First-principles data

Sc2UO5F2 [P4/mmm] / HSE06 / calculated bandgap energy: 3.70 eV
MoO2Br2 [Cc] / r2SCAN+rVV10 with independent particles and HSE06's gap, at 589 nm / optical birefringence at λ = 589 nm (provided ħω is below the direct bandgap): 1.344 / sub-direct-gap refractive index n(589 nm): 3.05
Ti$_2$InN [R-3m, No. 166] / linear response in PBEsol / dimensionless e-ph coupling constant: 0.59
CsSb$_4$O$_6$I [P6/mmm, No. 191] / r2SCAN+rVV10 / ρ: 5.04 g/cm3 / decomposition energy ΔE$_d$ (compound minus competing phases): 36 meV atom⁻¹ / cohesive energy: 4.01 eV atom⁻¹